Computed values

At the HSE06+D3 level, a 2D sheet of SrH2S2 (parallel bilayer, H-on-S stacking) shows a valence band maximum below the vacuum level of 5.98 eV. According to SOGGA, AgAuIn4 (P-3m1) (superlattice, 4/4 stacking) has a density of states within about 0.4 eV of the Fermi energy of 0.342 states/eV per atom.